Calculations on a Si vacancy near the interface of a HfO2/SiO2 stack on Si(001) (4.4 Å into the Si from interface 1, the upper (001) face of Si against SiO2, at a site bonded to 4 Si) with HISS (remark: one site in one model; a metastable level in HSE06; the defect moves or rebonds away from this site; a nearby site is lower; a lower state of another sort isn't counted; not converged with the cell's size; the same calculation in HSE06 missed its lab check) yield a transition level above valence band of Si (+2/+1) of 0.26 eV.